Crystal & Symmetry & Case & Theory & Result \\
\hline
FeGe$_{5}$N$_{6}$O$_{3}$ & P1 & intermediate defect pair & PBEsol+DMFT & largest lasting moment of a d shell in the paramagnet 4.397 μB; largest instantaneous moment of a d shell 4.453 μB \\
LaAlPb$_{2}$ intermetallic & P$\bar{3}$m1 & - & PBEsol+SOC & calculated band gap 0.00 eV \\